Relaxed structures from a DFT study of interstitial H near the interface of pseudomorphic Al0.5Ga0.5N on GaN(0001)

They can include metastable forms and reference structures, such as a clean host or a free molecule. Learned potentials proposed many of the starting structures, and made any amorphous part.

A periodic cell (Al40Ga120HN160, charge +1), relaxed in r2SCAN:
321
Lattice="12.7344 0 0 0 11.0283 0 0 0 25.6158" pbc="T T T"
N 0.004 1.838 0.725
N 3.183 1.837 0.68
N 6.37 1.838 0.726
N 9.551 1.836 0.68
N 1.592 4.595 0.676
N 4.778 4.595 0.728
N 7.959 4.593 0.681
N 11.146 4.595 0.725
N 0.002 7.349 0.677
N 3.187 7.352 0.726
N 6.368 7.351 0.683
N 9.555 7.352 0.726
N 1.595 10.11 0.728
N 4.776 10.108 0.683
N 7.962 10.109 0.726
N 11.143 10.107 0.68
Ga 4.771 0.917 1.343
Ga 11.139 0.915 1.341
Ga 3.178 3.672 1.342
Ga 9.547 3.671 1.341
Ga 1.588 6.429 1.344
Ga 7.957 6.428 1.343
Ga 6.365 9.187 1.345
Ga 12.73 9.185 1.342
Ga 1.598 0.922 1.355
Ga 7.966 0.921 1.354
Ga 0.007 3.679 1.352
Ga 6.375 3.678 1.355
Ga 4.783 6.435 1.356
Ga 11.15 6.435 1.352
Ga 3.191 9.194 1.355
Ga 9.558 9.192 1.354
N 1.595 0.919 3.304
N 4.774 0.917 3.297
N 7.962 0.919 3.304
N 11.142 0.917 3.296
N 0.003 3.676 3.302
N 3.182 3.674 3.296
N 6.37 3.676 3.305
N 9.55 3.674 3.296
N 1.591 6.431 3.297
N 4.778 6.433 3.305
N 7.958 6.431 3.297
N 11.146 6.433 3.303
N -0.001 9.187 3.296
N 3.186 9.19 3.304
N 6.366 9.188 3.298
N 9.554 9.19 3.304
Ga 0 1.836 3.934
Ga 3.185 1.837 3.939
Ga 6.367 1.836 3.935
Ga 9.553 1.837 3.937
Ga 1.593 4.594 3.939
Ga 4.775 4.593 3.935
Ga 7.961 4.594 3.938
Ga 11.143 4.593 3.933
Ga 0.002 7.351 3.938
Ga 3.184 7.35 3.936
Ga 6.369 7.351 3.939
Ga 9.551 7.35 3.934
Ga 1.592 10.107 3.935
Ga 4.777 10.109 3.939
Ga 7.96 10.108 3.935
Ga 11.145 10.108 3.937
N 0 1.836 5.89
N 3.184 1.837 5.893
N 6.367 1.836 5.891
N 9.551 1.836 5.891
N 1.592 4.594 5.893
N 4.775 4.593 5.891
N 7.959 4.593 5.892
N 11.143 4.593 5.889
N 9.551 7.35 5.89
N 0.001 7.35 5.893
N 3.183 7.35 5.891
N 6.367 7.35 5.893
N 1.592 10.107 5.891
N 4.776 10.108 5.893
N 7.959 10.107 5.89
N 11.144 10.107 5.891
Ga 1.591 0.917 6.524
Ga 4.776 0.917 6.525
Ga 7.959 0.917 6.524
Ga 11.143 0.917 6.524
Ga 0 3.674 6.524
Ga 3.184 3.675 6.525
Ga 6.367 3.674 6.524
Ga 9.551 3.674 6.524
Ga 1.592 6.431 6.526
Ga 4.775 6.431 6.525
Ga 7.959 6.431 6.524
Ga 11.142 6.431 6.524
Ga 0.001 9.188 6.525
Ga 3.183 9.188 6.525
Ga 6.367 9.189 6.525
Ga 9.551 9.188 6.524
N 1.591 0.916 8.483
N 4.774 0.917 8.481
N 7.958 0.917 8.482
N 11.142 0.917 8.48
N -0.001 3.673 8.483
N 3.183 3.674 8.482
N 6.365 3.674 8.483
N 9.55 3.674 8.479
N 1.592 6.431 8.482
N 4.774 6.431 8.484
N 7.958 6.431 8.48
N 11.142 6.431 8.483
N 0 9.188 8.481
N 3.183 9.187 8.484
N 6.366 9.188 8.481
N 9.55 9.188 8.482
Ga 3.184 1.836 9.111
Ga 6.365 1.835 9.113
Ga 9.551 1.836 9.109
Ga 12.732 1.835 9.113
Ga 1.592 4.593 9.112
Ga 4.773 4.592 9.114
Ga 7.959 4.593 9.11
Ga 11.14 4.592 9.113
Ga 3.182 7.349 9.116
Ga 9.549 7.349 9.112
Ga 0.001 7.35 9.112
Ga 6.367 7.35 9.111
Ga 1.59 10.106 9.114
Ga 4.776 10.107 9.112
Ga 7.957 10.107 9.112
Ga 11.143 10.107 9.11
N 3.184 1.837 11.07
N 6.363 1.834 11.074
N 9.552 1.836 11.067
N 12.731 1.833 11.074
N 1.592 4.594 11.072
N 4.771 4.592 11.076
N 7.959 4.593 11.067
N 11.138 4.59 11.073
N 0.001 7.35 11.071
N 3.179 7.348 11.079
N 9.547 7.348 11.073
N 6.367 7.351 11.07
N 1.589 10.104 11.076
N 4.776 10.108 11.071
N 7.955 10.105 11.072
N 11.144 10.107 11.068
Ga 1.592 0.917 11.695
Ga 4.772 0.916 11.706
Ga 7.959 0.917 11.694
Ga 11.138 0.914 11.705
Ga 3.18 3.672 11.707
Ga 6.367 3.675 11.695
Ga 9.547 3.671 11.704
Ga 12.733 3.673 11.695
Ga 1.588 6.429 11.709
Ga 4.776 6.431 11.698
Ga 7.956 6.428 11.704
Ga 11.142 6.43 11.694
Ga 3.184 9.188 11.698
Ga 6.365 9.187 11.705
Ga 9.551 9.189 11.693
Ga 12.731 9.186 11.706
N 1.622 0.932 13.654
N 4.743 0.9 13.678
N 7.989 0.935 13.651
N 11.109 0.896 13.675
N 0.028 3.688 13.653
N 3.15 3.655 13.68
N 6.395 3.693 13.653
N 9.516 3.654 13.674
N 1.559 6.411 13.686
N 7.926 6.412 13.674
N 11.171 6.447 13.652
N 4.805 6.45 13.661
N 3.215 9.205 13.661
N 6.337 9.171 13.676
N 9.581 9.207 13.65
N 12.702 9.169 13.679
Al 1.587 4.586 14.25
Al 7.958 4.592 14.249
Al 12.728 7.349 14.249
Al 6.37 7.353 14.248
Al 4.78 10.11 14.249
Al 3.182 1.834 14.252
Ga 6.369 1.838 14.261
Al 9.55 1.835 14.25
Ga 12.732 1.831 14.26
Ga 4.775 4.591 14.263
Ga 11.139 4.59 14.259
Ga 3.184 7.351 14.262
Ga 9.549 7.352 14.256
Ga 1.59 10.107 14.263
Ga 7.961 10.109 14.261
Al 11.14 10.106 14.25
N 9.517 1.814 16.149
N 7.923 4.573 16.149
N 6.338 7.336 16.149
N 4.749 10.094 16.15
N 0.026 1.842 16.222
N 3.147 1.817 16.153
N 6.399 1.859 16.225
N 1.55 4.567 16.154
N 4.8 4.613 16.233
N 11.165 4.605 16.223
N 12.695 7.326 16.154
N 3.211 7.367 16.25
N 9.577 7.369 16.218
N 1.621 10.12 16.233
N 7.99 10.126 16.227
N 11.109 10.083 16.15
Ga 1.579 6.421 16.745
Al 1.592 0.917 16.788
Ga 4.771 0.925 16.781
Al 7.963 0.921 16.786
Ga 11.129 0.906 16.788
Ga 3.171 3.668 16.787
Al 6.371 3.68 16.787
Ga 9.537 3.664 16.79
Al 12.722 3.66 16.778
Al 4.791 6.435 16.768
Ga 7.957 6.423 16.779
Al 11.131 6.425 16.777
Al 3.195 9.203 16.768
Ga 6.365 9.188 16.786
Al 9.553 9.189 16.785
Ga 12.723 9.181 16.787
N 1.625 0.93 18.688
N 4.755 0.939 18.747
N 7.99 0.94 18.684
N 12.725 3.643 18.675
N 6.396 3.709 18.685
N 1.343 6.282 18.713
N 7.948 6.402 18.744
N 11.13 6.434 18.674
N 4.878 6.452 18.675
N 9.583 9.203 18.684
N 3.255 9.279 18.675
N 11.098 0.882 18.751
N 9.507 3.644 18.753
N 3.14 3.659 18.755
N 6.338 9.174 18.759
N 12.7 9.161 18.755
Al 3.178 1.833 19.326
Al 9.543 1.828 19.326
Ga 12.72 1.806 19.328
Ga 6.388 1.862 19.328
Al 1.529 4.474 19.328
Ga 4.778 4.585 19.338
Al 7.957 4.586 19.326
Ga 11.128 4.581 19.326
H 2.047 6.653 19.347
Al 6.449 7.351 19.326
Ga 9.547 7.355 19.329
Al 12.615 7.356 19.33
Ga 1.585 10.116 19.339
Ga 7.979 10.122 19.329
Al 11.129 10.102 19.326
Al 4.822 10.188 19.325
Ga 3.643 7.623 19.444
N 3.148 1.817 21.216
N 9.516 1.814 21.218
N 1.552 4.568 21.209
N 7.923 4.574 21.218
N 6.337 7.332 21.213
N 12.696 7.329 21.211
N 4.744 10.094 21.212
N 11.108 10.084 21.217
N 0.029 1.85 21.288
N 6.401 1.858 21.288
N 4.806 4.613 21.291
N 11.172 4.61 21.286
N 3.239 7.384 21.285
N 9.583 7.369 21.289
N 1.624 10.125 21.291
N 7.993 10.127 21.289
Al 1.594 0.925 21.867
Ga 4.771 0.926 21.87
Al 7.966 0.922 21.866
Ga 11.13 0.909 21.867
Ga 3.174 3.666 21.868
Al 6.377 3.676 21.868
Ga 9.54 3.665 21.865
Al 12.728 3.67 21.868
Ga 1.568 6.417 21.86
Al 4.81 6.418 21.892
Ga 7.96 6.422 21.872
Al 11.141 6.428 21.869
Al 3.188 9.227 21.893
Ga 6.367 9.189 21.869
Al 9.557 9.191 21.867
Ga 12.721 9.186 21.868
N 1.629 0.939 23.756
N 4.743 0.899 23.82
N 7.996 0.939 23.757
N 11.109 0.897 23.82
N 0.037 3.696 23.755
N 3.15 3.656 23.818
N 6.404 3.697 23.757
N 9.517 3.655 23.819
N 1.566 6.416 23.803
N 7.926 6.413 23.822
N 4.816 6.454 23.766
N 11.182 6.452 23.756
N 3.223 9.213 23.766
N 6.334 9.17 23.82
N 9.588 9.21 23.757
N 12.703 9.169 23.819
Ga 0.005 1.84 24.395
Al 3.181 1.835 24.404
Ga 6.376 1.841 24.397
Al 9.549 1.835 24.402
Al 1.59 4.591 24.4
Ga 4.783 4.592 24.401
Al 7.958 4.591 24.404
Ga 11.148 4.596 24.395
Ga 3.193 7.356 24.401
Al 6.371 7.352 24.409
Ga 9.559 7.355 24.397
Al 12.733 7.35 24.4
Ga 1.594 10.115 24.401
Al 4.779 10.11 24.409
Ga 7.968 10.113 24.396
Al 11.14 10.107 24.403

A periodic cell (Al40Ga120HN160, net moment 1 μB), relaxed in r2SCAN:
321
Lattice="12.7344 0 0 0 11.0283 0 0 0 25.6158" pbc="T T T"
N 3.172 1.844 0.685
N 6.359 1.847 0.727
N 9.537 1.843 0.683
N 12.724 1.846 0.732
N 1.579 4.597 0.692
N 4.766 4.604 0.725
N 7.946 4.6 0.681
N 11.132 4.602 0.732
N 3.173 7.36 0.728
N 6.352 7.357 0.679
N 9.538 7.359 0.73
N 12.716 7.36 0.697
N 1.578 10.12 0.741
N 4.766 10.117 0.691
N 7.948 10.116 0.728
N 11.127 10.116 0.687
Ga 4.761 0.924 1.342
Ga 11.125 0.923 1.342
Ga 3.17 3.68 1.342
Ga 6.361 3.687 1.349
Ga 9.533 3.679 1.34
Ga 1.575 6.437 1.34
Ga 4.768 6.443 1.35
Ga 7.94 6.436 1.338
Ga 6.352 9.192 1.341
Ga 12.715 9.196 1.348
Ga 1.586 0.932 1.357
Ga 7.953 0.928 1.35
Ga 12.727 3.685 1.357
Ga 11.133 6.442 1.356
Ga 3.178 9.2 1.351
Ga 9.543 9.199 1.353
N 1.586 0.926 3.309
N 4.766 0.923 3.299
N 7.953 0.924 3.304
N 11.133 0.922 3.299
N 3.175 3.679 3.299
N 6.361 3.681 3.303
N 9.541 3.679 3.297
N 12.728 3.681 3.309
N 1.582 6.436 3.299
N 4.769 6.438 3.304
N 7.948 6.436 3.296
N 11.135 6.438 3.308
N 3.178 9.195 3.305
N 6.358 9.192 3.298
N 9.544 9.195 3.306
N 12.724 9.194 3.304
Ga 3.178 1.843 3.939
Ga 6.36 1.842 3.932
Ga 9.544 1.842 3.936
Ga 12.726 1.841 3.936
Ga 1.586 4.6 3.937
Ga 4.768 4.599 3.933
Ga 7.952 4.599 3.936
Ga 11.134 4.598 3.934
Ga 3.175 7.356 3.933
Ga 6.36 7.356 3.936
Ga 9.541 7.355 3.933
Ga 12.728 7.356 3.938
Ga 1.584 10.113 3.934
Ga 4.769 10.113 3.936
Ga 7.95 10.112 3.933
Ga 11.135 10.114 3.939
N 3.18 1.84 5.893
N 6.364 1.839 5.889
N 9.548 1.839 5.891
N 12.731 1.839 5.892
N 1.589 4.596 5.893
N 4.772 4.596 5.89
N 7.956 4.596 5.891
N 11.139 4.596 5.891
N 3.18 7.353 5.89
N 6.364 7.353 5.892
N 9.547 7.353 5.89
N 12.731 7.353 5.893
N 1.588 10.11 5.891
N 4.772 10.11 5.891
N 7.955 10.11 5.889
N 11.139 10.111 5.893
Ga 1.588 0.919 6.525
Ga 4.772 0.92 6.523
Ga 7.955 0.92 6.523
Ga 11.14 0.92 6.525
Ga 3.181 3.677 6.525
Ga 6.363 3.676 6.523
Ga 9.548 3.677 6.523
Ga 12.731 3.677 6.525
Ga 1.589 6.434 6.525
Ga 4.771 6.434 6.524
Ga 7.956 6.434 6.523
Ga 11.139 6.434 6.524
Ga 3.18 9.191 6.524
Ga 6.364 9.191 6.524
Ga 9.547 9.191 6.524
Ga 12.732 9.191 6.525
N 1.591 0.916 8.483
N 4.775 0.916 8.477
N 7.96 0.917 8.479
N 11.144 0.918 8.48
N 0.001 3.674 8.482
N 3.184 3.674 8.48
N 6.367 3.673 8.48
N 9.553 3.674 8.477
N 1.593 6.432 8.479
N 4.775 6.431 8.482
N 7.96 6.432 8.478
N 11.144 6.431 8.481
N 0.001 9.188 8.48
N 3.183 9.188 8.481
N 6.367 9.189 8.479
N 9.552 9.189 8.48
Ga 0 1.836 9.117
Ga 3.185 1.835 9.111
Ga 6.366 1.833 9.112
Ga 9.553 1.837 9.112
Ga 1.593 4.595 9.113
Ga 4.775 4.592 9.114
Ga 7.962 4.592 9.107
Ga 11.143 4.592 9.115
Ga 3.183 7.35 9.116
Ga 0.003 7.351 9.114
Ga 6.369 7.351 9.111
Ga 9.553 7.35 9.112
Ga 1.592 10.106 9.117
Ga 4.775 10.107 9.111
Ga 7.96 10.107 9.112
Ga 11.145 10.108 9.112
N 0.002 1.833 11.075
N 3.188 1.832 11.065
N 6.368 1.827 11.069
N 9.558 1.835 11.066
N 1.597 4.594 11.067
N 4.777 4.587 11.073
N 7.969 4.589 11.059
N 11.146 4.59 11.072
N 0.01 7.349 11.069
N 3.187 7.346 11.074
N 6.375 7.349 11.067
N 9.558 7.348 11.068
N 1.594 10.102 11.076
N 4.778 10.105 11.065
N 7.963 10.104 11.068
N 11.15 10.107 11.067
Ga 1.597 0.914 11.702
Ga 4.776 0.912 11.71
Ga 7.966 0.914 11.697
Ga 11.145 0.914 11.711
Ga 0.006 3.674 11.702
Ga 3.182 3.667 11.704
Ga 6.379 3.667 11.689
Ga 9.556 3.67 11.709
Ga 1.597 6.428 11.715
Ga 4.782 6.428 11.698
Ga 7.968 6.424 11.698
Ga 11.152 6.43 11.699
Ga 0.002 9.185 11.712
Ga 3.189 9.185 11.705
Ga 6.369 9.189 11.701
Ga 9.557 9.187 11.697
N 8.001 0.929 13.649
N 6.418 3.678 13.637
N 9.591 9.204 13.649
N 1.628 0.929 13.655
N 4.748 0.891 13.677
N 11.119 0.896 13.677
N 3.151 3.645 13.667
N 0.041 3.691 13.655
N 9.531 3.651 13.675
N 1.574 6.412 13.684
N 4.821 6.44 13.655
N 7.949 6.404 13.658
N 11.188 6.446 13.651
N 3.221 9.198 13.661
N 6.343 9.175 13.663
N 12.709 9.167 13.677
Ga 4.788 4.564 14.234
Al 6.397 7.353 14.221
Ga 0.007 1.835 14.271
Al 3.188 1.828 14.259
Ga 6.377 1.825 14.266
Al 9.559 1.832 14.258
Al 1.601 4.591 14.262
Al 7.971 4.587 14.251
Ga 11.153 4.591 14.271
Al 0.011 7.349 14.261
Ga 3.199 7.343 14.283
Ga 9.566 7.348 14.264
Ga 1.597 10.103 14.275
Al 4.781 10.1 14.262
Ga 7.969 10.103 14.267
Al 11.149 10.105 14.259
N 7.939 4.567 16.149
N 6.391 7.34 16.098
N 3.156 1.808 16.156
N 6.407 1.829 16.222
N 9.524 1.813 16.153
N 0.034 1.856 16.23
N 1.571 4.577 16.161
N 4.825 4.556 16.175
N 11.183 4.61 16.23
N 12.717 7.334 16.155
N 9.602 7.368 16.219
N 1.625 10.119 16.233
N 4.745 10.075 16.162
N 7.997 10.116 16.225
N 11.115 10.089 16.155
N 3.258 7.343 16.261
Al 4.871 6.38 16.68
Al 1.598 0.92 16.795
Ga 4.773 0.902 16.803
Al 7.974 0.906 16.793
Ga 11.14 0.913 16.801
Al 6.393 3.65 16.785
Al 0.014 3.68 16.799
Ga 3.189 3.666 16.79
Ga 9.556 3.665 16.799
Ga 1.597 6.43 16.816
Ga 7.981 6.422 16.792
Al 11.16 6.434 16.792
Al 3.189 9.182 16.813
Ga 6.368 9.171 16.789
Al 9.563 9.187 16.793
Ga 12.728 9.184 16.805
N 5.233 6.211 18.505
N 8.007 0.912 18.688
N 1.609 0.978 18.689
N 6.457 3.62 18.68
N 0.039 3.708 18.694
N 11.165 6.451 18.685
N 9.585 9.21 18.69
N 3.151 9.287 18.705
N 4.742 0.89 18.766
N 11.111 0.906 18.762
N 9.537 3.645 18.759
N 3.163 3.671 18.756
N 1.449 6.423 18.769
N 8.018 6.401 18.754
N 6.327 9.149 18.755
N 12.681 9.186 18.77
H 4.359 6.715 18.866
Al 3.177 1.841 19.329
Ga 6.392 1.8 19.333
Al 9.546 1.829 19.331
Ga 12.729 1.866 19.335
Ga 4.848 4.503 19.323
Al 1.587 4.611 19.34
Al 7.977 4.576 19.321
Ga 11.153 4.604 19.332
Al 6.485 7.335 19.321
Ga 9.585 7.361 19.339
Al 12.664 7.364 19.344
Al 4.752 10.093 19.34
Ga 7.965 10.102 19.33
Al 11.123 10.119 19.336
Ga 1.55 10.178 19.346
Ga 2.912 7.505 19.473
N 3.136 1.829 21.224
N 9.502 1.82 21.225
N 1.542 4.589 21.234
N 7.914 4.577 21.217
N 6.312 7.333 21.205
N 12.664 7.346 21.238
N 4.717 10.091 21.234
N 11.088 10.099 21.229
N 0.014 1.871 21.299
N 6.389 1.856 21.297
N 4.798 4.625 21.278
N 11.161 4.624 21.298
N 9.565 7.379 21.304
N 7.973 10.127 21.294
N 1.593 10.156 21.309
N 3.128 7.418 21.408
Al 4.741 6.456 21.846
Al 1.578 0.946 21.875
Ga 4.755 0.922 21.866
Al 7.952 0.923 21.868
Ga 11.12 0.923 21.869
Ga 3.164 3.684 21.863
Al 6.364 3.684 21.863
Ga 9.531 3.674 21.863
Al 12.724 3.689 21.871
Ga 1.524 6.428 21.916
Ga 7.934 6.427 21.865
Al 11.121 6.443 21.88
Al 3.155 9.239 21.916
Ga 6.339 9.187 21.862
Al 9.539 9.199 21.872
Ga 12.703 9.199 21.879
N 4.792 6.465 23.748
N 4.729 0.91 23.826
N 7.983 0.945 23.762
N 11.095 0.907 23.827
N 1.613 0.956 23.768
N 0.021 3.706 23.766
N 3.136 3.668 23.823
N 6.39 3.706 23.757
N 9.503 3.662 23.823
N 7.907 6.42 23.822
N 11.159 6.461 23.772
N 3.201 9.241 23.797
N 6.316 9.177 23.823
N 9.572 9.219 23.765
N 12.684 9.18 23.837
N 1.526 6.416 23.861
Al 3.17 1.848 24.403
Al 9.534 1.843 24.401
Ga 6.361 1.85 24.391
Ga 12.723 1.852 24.398
Al 1.573 4.596 24.414
Ga 4.767 4.611 24.388
Al 7.943 4.6 24.399
Ga 11.132 4.605 24.397
Ga 3.17 7.368 24.389
Al 6.345 7.356 24.396
Ga 9.536 7.363 24.395
Al 12.707 7.361 24.419
Ga 1.575 10.131 24.41
Al 4.763 10.123 24.412
Ga 7.948 10.118 24.393
Al 11.123 10.117 24.406

A periodic cell (Al40Ga120HN160, charge -1), relaxed in r2SCAN:
321
Lattice="12.7344 0 0 0 11.0283 0 0 0 25.6158" pbc="T T T"
N 0 1.839 0.732
N 3.182 1.837 0.685
N 6.37 1.839 0.732
N 9.549 1.839 0.683
N 1.588 4.595 0.683
N 4.778 4.597 0.728
N 7.959 4.597 0.687
N 11.142 4.599 0.733
N 3.185 7.356 0.728
N 6.367 7.354 0.685
N 9.552 7.355 0.728
N 12.73 7.354 0.685
N 1.591 10.113 0.731
N 4.776 10.111 0.686
N 7.961 10.112 0.728
N 11.139 10.11 0.682
Ga 1.596 0.924 1.348
Ga 4.77 0.918 1.336
Ga 7.964 0.923 1.347
Ga 11.136 0.917 1.335
Ga 0.005 3.681 1.345
Ga 3.178 3.675 1.33
Ga 6.372 3.681 1.345
Ga 9.545 3.674 1.336
Ga 1.586 6.432 1.329
Ga 4.779 6.438 1.342
Ga 7.954 6.433 1.335
Ga 11.147 6.439 1.347
Ga 3.188 9.195 1.344
Ga 6.362 9.189 1.335
Ga 9.556 9.195 1.346
Ga 12.728 9.189 1.334
N 1.593 0.922 3.305
N 4.773 0.92 3.297
N 7.961 0.921 3.304
N 11.139 0.919 3.296
N 0.001 3.679 3.303
N 3.181 3.677 3.294
N 6.369 3.679 3.303
N 9.548 3.676 3.297
N 1.589 6.434 3.294
N 4.777 6.436 3.301
N 7.957 6.434 3.297
N 11.143 6.436 3.304
N 3.185 9.193 3.302
N 6.365 9.191 3.296
N 9.552 9.193 3.303
N 12.731 9.191 3.296
Ga 3.184 1.841 3.932
Ga 6.366 1.839 3.928
Ga 9.551 1.84 3.933
Ga 12.732 1.839 3.928
Ga 1.592 4.597 3.93
Ga 4.774 4.596 3.926
Ga 7.959 4.597 3.932
Ga 11.141 4.596 3.928
Ga 0.001 7.354 3.931
Ga 3.182 7.353 3.926
Ga 6.367 7.354 3.931
Ga 9.549 7.354 3.929
Ga 1.59 10.11 3.928
Ga 4.776 10.111 3.932
Ga 7.958 10.11 3.929
Ga 11.143 10.111 3.933
N 3.183 1.84 5.889
N 6.367 1.839 5.887
N 9.55 1.839 5.89
N 12.733 1.839 5.887
N 1.591 4.596 5.888
N 4.774 4.596 5.886
N 7.959 4.597 5.889
N 11.141 4.596 5.887
N -0.001 7.354 5.889
N 3.182 7.353 5.885
N 6.367 7.354 5.889
N 9.55 7.354 5.888
N 1.59 10.11 5.887
N 4.775 10.111 5.889
N 7.958 10.111 5.888
N 11.142 10.111 5.89
Ga 1.59 0.92 6.521
Ga 4.775 0.921 6.521
Ga 7.958 0.92 6.523
Ga 11.142 0.921 6.523
Ga 3.183 3.678 6.521
Ga 6.366 3.677 6.521
Ga 9.55 3.677 6.522
Ga 12.733 3.677 6.521
Ga 1.591 6.435 6.521
Ga 4.774 6.434 6.52
Ga 7.958 6.435 6.522
Ga 11.141 6.434 6.521
Ga -0.001 9.192 6.521
Ga 3.182 9.191 6.52
Ga 6.367 9.192 6.521
Ga 9.549 9.192 6.522
N 1.59 0.92 8.477
N 4.775 0.92 8.475
N 7.958 0.92 8.479
N 11.141 0.921 8.477
N 3.182 3.677 8.475
N 6.366 3.677 8.478
N 9.55 3.677 8.476
N 12.732 3.677 8.478
N 1.59 6.434 8.475
N 4.774 6.434 8.477
N 7.958 6.434 8.476
N 11.14 6.434 8.478
N 3.182 9.191 8.476
N 6.367 9.192 8.476
N 9.549 9.192 8.479
N 12.732 9.192 8.476
Ga 3.183 1.839 9.112
Ga 6.365 1.838 9.115
Ga 9.551 1.84 9.115
Ga 12.732 1.838 9.115
Ga 1.591 4.596 9.111
Ga 4.773 4.595 9.113
Ga 7.959 4.596 9.112
Ga 11.14 4.595 9.115
Ga -0.001 7.354 9.112
Ga 3.181 7.353 9.113
Ga 6.367 7.354 9.112
Ga 9.548 7.353 9.115
Ga 1.589 10.11 9.113
Ga 4.775 10.111 9.11
Ga 7.957 10.11 9.116
Ga 11.142 10.112 9.114
N 3.184 1.838 11.063
N 6.364 1.837 11.069
N 9.552 1.841 11.068
N 12.73 1.837 11.069
N 1.592 4.596 11.062
N 4.773 4.593 11.067
N 7.961 4.596 11.064
N 11.138 4.594 11.069
N -0.001 7.355 11.063
N 3.18 7.352 11.066
N 6.37 7.355 11.063
N 9.547 7.353 11.069
N 1.588 10.108 11.066
N 4.776 10.111 11.061
N 7.956 10.111 11.071
N 11.142 10.114 11.065
Ga 1.59 0.919 11.701
Ga 4.774 0.917 11.712
Ga 7.959 0.922 11.707
Ga 11.139 0.92 11.717
Ga -0.001 3.677 11.702
Ga 3.18 3.674 11.71
Ga 6.368 3.677 11.702
Ga 9.548 3.677 11.718
Ga 1.588 6.433 11.709
Ga 4.776 6.435 11.698
Ga 7.957 6.432 11.711
Ga 11.141 6.434 11.701
Ga 3.183 9.193 11.7
Ga 6.364 9.192 11.711
Ga 9.551 9.193 11.704
Ga 12.731 9.192 11.711
N 1.618 0.934 13.648
N 0.029 3.695 13.648
N 6.401 3.694 13.649
N 11.169 6.45 13.647
N 4.808 6.453 13.643
N 3.214 9.211 13.645
N 4.747 0.898 13.671
N 7.99 0.941 13.656
N 11.111 0.906 13.68
N 3.152 3.654 13.667
N 9.52 3.661 13.681
N 1.556 6.417 13.666
N 7.93 6.414 13.671
N 6.336 9.177 13.67
N 9.581 9.212 13.653
N 12.7 9.178 13.67
Ga 0.003 1.843 14.284
Al 3.183 1.83 14.253
Ga 6.366 1.842 14.283
Al 9.55 1.842 14.269
Al 1.591 4.595 14.256
Ga 4.777 4.596 14.27
Al 7.957 4.596 14.269
Ga 11.147 4.597 14.284
Ga 3.184 7.354 14.269
Al 6.371 7.356 14.25
Ga 9.551 7.355 14.277
Al 12.727 7.357 14.251
Ga 1.593 10.108 14.28
Al 4.773 10.107 14.266
Ga 7.959 10.114 14.279
Al 11.142 10.114 14.265
N 3.15 1.794 16.132
N 1.562 4.577 16.137
N 6.348 7.342 16.131
N 12.68 7.345 16.13
N 9.517 1.826 16.16
N 0.035 1.862 16.239
N 6.392 1.859 16.236
N 4.804 4.613 16.213
N 7.922 4.577 16.161
N 11.178 4.614 16.239
N 3.213 7.366 16.211
N 9.577 7.375 16.23
N 1.621 10.117 16.232
N 4.74 10.081 16.157
N 7.988 10.134 16.233
N 11.107 10.1 16.157
Al 1.599 0.913 16.804
Ga 4.763 0.906 16.809
Al 7.961 0.93 16.807
Ga 11.137 0.924 16.813
Al 0.026 3.692 16.827
Ga 3.175 3.651 16.782
Al 6.358 3.688 16.823
Ga 9.543 3.679 16.815
Ga 1.567 6.438 16.78
Al 4.792 6.443 16.779
Ga 7.948 6.433 16.807
Al 11.145 6.441 16.801
Al 3.187 9.174 16.821
Ga 6.359 9.184 16.807
Al 9.554 9.2 16.803
Ga 12.722 9.185 16.806
N 4.877 6.491 18.634
N 1.62 0.911 18.695
N 7.993 0.952 18.698
N 3.156 3.555 18.693
N 0.081 3.724 18.717
N 6.379 3.712 18.709
N 1.474 6.467 18.691
N 11.157 6.46 18.692
N 3.218 9.174 18.709
N 9.584 9.221 18.695
N 4.75 0.873 18.765
N 11.113 0.918 18.769
N 9.523 3.668 18.771
N 7.937 6.419 18.764
N 6.348 9.179 18.765
N 12.683 9.186 18.762
Al 3.179 1.802 19.321
Al 9.546 1.848 19.335
Ga 0.028 1.868 19.334
Ga 6.36 1.861 19.333
Al 7.939 4.594 19.334
Ga 11.179 4.603 19.334
Al 6.373 7.355 19.324
Ga 9.555 7.361 19.335
Al 12.705 7.364 19.321
Ga 1.607 10.086 19.334
Al 4.763 10.081 19.335
Ga 7.965 10.127 19.334
Al 11.135 10.123 19.334
Al 1.725 4.672 19.378
Ga 4.676 4.652 19.366
Ga 3.183 7.233 19.367
H 3.165 5.503 19.955
N 3.148 1.818 21.225
N 9.514 1.819 21.231
N 7.929 4.576 21.232
N 6.329 7.332 21.226
N 12.697 7.334 21.224
N 4.742 10.095 21.233
N 11.104 10.09 21.229
N 0.025 1.853 21.303
N 6.404 1.852 21.301
N 1.52 4.555 21.287
N 11.167 4.615 21.302
N 9.58 7.373 21.301
N 1.618 10.134 21.303
N 7.99 10.127 21.3
N 4.841 4.594 21.352
N 3.213 7.411 21.353
Al 1.594 0.928 21.862
Ga 4.767 0.92 21.86
Al 7.963 0.92 21.864
Ga 11.133 0.914 21.861
Ga 3.175 3.681 21.867
Al 6.385 3.671 21.876
Ga 9.542 3.676 21.861
Al 12.722 3.672 21.878
Ga 1.591 6.425 21.868
Al 4.771 6.432 21.872
Ga 7.946 6.428 21.861
Al 11.148 6.437 21.863
Al 3.186 9.211 21.877
Ga 6.354 9.184 21.861
Al 9.554 9.193 21.864
Ga 12.727 9.184 21.86
N 1.625 0.944 23.765
N 4.743 0.903 23.828
N 7.997 0.939 23.764
N 11.106 0.898 23.827
N 0.024 3.692 23.779
N 3.149 3.655 23.837
N 6.415 3.692 23.778
N 9.516 3.657 23.828
N 1.554 6.417 23.838
N 7.924 6.414 23.828
N 4.813 6.457 23.774
N 11.178 6.456 23.764
N 3.219 9.227 23.779
N 6.333 9.172 23.828
N 9.586 9.211 23.763
N 12.698 9.172 23.827
Ga 0.002 1.84 24.392
Al 3.181 1.839 24.397
Ga 6.374 1.84 24.391
Al 9.548 1.838 24.396
Al 1.585 4.593 24.392
Ga 4.784 4.596 24.383
Al 7.959 4.594 24.401
Ga 11.144 4.6 24.392
Ga 3.187 7.362 24.382
Al 6.364 7.352 24.398
Ga 9.555 7.356 24.386
Al 12.731 7.353 24.398
Ga 1.594 10.118 24.39
Al 4.774 10.114 24.4
Ga 7.963 10.112 24.387
Al 11.139 10.108 24.395
